First-principles data

Within OFR2, neutral interstitial lithium (Li_i) in InMnGaF6 (P312) (cell size N_atoms = 27) is found to have a cell spin magnetic moment of 14 Bohr magnetons and a largest local spin magnetic moment μ_spin of 4.560 Bohr magnetons.
Within r2SCAN+D4, a silver-on-strontium substitution (AgSr) (6-fold site) in Sr3SiO5 (P4/ncc) (sublattice concentration 1/12) is found to have a cell spin magnetic moment of 1 Bohr magnetons and a largest local spin magnetic moment μ_spin of 0.360 Bohr magnetons.